Calculated properties

## RbFeSe2 (rubidium iron selenide) in No. 15, evaluated at temperature T = 300 K
r2SCAN+rVV10 results
median mean free path of heat-carrying phonons: 6.9 nm
median group velocity of heat-carrying phonons: 1.6 km/s
median phonon scattering time for heat-carrying modes: 4.2 ps

## Sr3ZnCoO6 in C2/c, at 300 K
r2SCAN+U results
median mean free path of heat-carrying phonons: 22 nm
median group velocity of heat-carrying phonons: 3.4 km/s
median phonon scattering time for heat-carrying modes: 6.0 ps

## MnScAlS4 in Imma, at 600 K
r²SCAN results
median mean free path of heat-carrying phonons: 47 nm
median group velocity of heat-carrying phonons: 3.3 km/s
median phonon scattering time for heat-carrying modes: 12 ps

## MgZrN2 (magnesium zirconium nitride) in No. 62, evaluated at temperature T = 600 K
r²SCAN results
median mean free path of heat-carrying phonons: 59 nm
median group velocity of heat-carrying phonons: 4.1 km/s
median phonon scattering time for heat-carrying modes: 10 ps